{"compound": "CdCsLiTe2", "space_group": "I-4m2", "method": "HSE06", "computed band gap [eV]": 2.4}